| crystal | case | method | remark | result |
|---|---|---|---|---|
| hydroxylated m-HfO2(-111) surface (OH coverage: 2.3 nm⁻² terminal, 2.3 nm⁻² bridging) | band of the O-H stretch of hydrogen-bonded OH bonded to two Hf (the lower in wavenumber of 2 such; one mode per cell) at the reacting site after the step O-H* + HfI4 → O-HfI3* + HI, 1.3 nm² per periodic cell | PBEsol | such values missed their lab check in r2SCAN+rVV10; the product may have lower forms | harmonic wavenumber 2523 cm-1 |
| α-cristobalite SiO2(101) with 4.9 single silanols per nm² | band of the rock of CH3 bonded to N (the 3rd highest in wavenumber of 3 such; 2 modes per cell) at the reacting site after the step O-H* + Mo(NtBu)2(NMe2)2 → O-Mo(NtBu)2(NMe2)* + HNMe2, 1.6 nm² cell | rev-vdW-DF2 | such values missed their lab check in r2SCAN+rVV10; the product may have lower forms | harmonic wavenumber (intensity-weighted mean) 1035 cm-1 |